Simulation summary

SnGeTe2 [R-3m, No. 166], +0.8% (0001) biaxial strain
functional: PBEsol
atomic volume: 28.6 Å³ per atom